Computed values

unsupported (011) nanosheet comprising 8 cationic layers of m-ZrO2 (P21/c), ε∥ = +1.5% (biaxial), no surface passivation; PBEsol on r2SCAN+rVV10 geometries (remark: not checked against measurements); surface energy γ (mean of both faces, relative to the equally strained crystal) 1.43 J/m2; energy relative to the unstrained bulk monoclinic (P21/c) phase 452.9 meV per cation; bulk energy difference ΔE (equally strained parent crystal minus unstrained monoclinic P21/c) 16.5 meV per cation; magnitude of the vacuum potential step across the slab 0.00 eV
a free-standing (101) film of 5 cation layers cut from tetragonal (P42/nmc) HfO2, indexed on a 3.6 × 3.6 × 5.2 Å cell, with 4 HF taken up on each face per 45 Å² cell; r2SCAN on r2SCAN+rVV10 geometries (remark: not checked against measurements; it may have no barrier to the lower form; only metastable); surface energy γ (mean of both faces, relative to the crystal and free HF at 0 K) -1.06 J/m2; energy measured from the monoclinic (P21/c) bulk and a reservoir of free HF at 0 K -147.3 meV per cation; integral adsorption energy per HF, starting from the uncovered film (negative for exothermic uptake) -1.655 eV
free-standing (110) slab of polar orthorhombic (Pca21) Hf0.5Zr0.5O2 with 8 cation layers, polar axis c, Hf and Zr in alternate planes, with 1 × (3 O replaced by 2 N) on each face per 37 Å² cell; r2SCAN on r2SCAN+rVV10 geometries (remark: not checked against measurements); surface energy γ (mean of both faces, relative to the crystal and free NH3 and H2O at 0 K) 3.68 J/m2; E_form referenced to monoclinic P21/c bulk and free molecular NH3 and H2O at 0 K 1113.2 meV per cation; E_rel of the parent crystal (reference: bulk monoclinic P21/c) 55.3 meV per cation; total energy change from the clean film per replacement of 3 O by 2 N, with NH3 uptake and H2O release (exothermic if negative) 4.505 eV; magnitude of the vacuum potential step across the slab 0.35 eV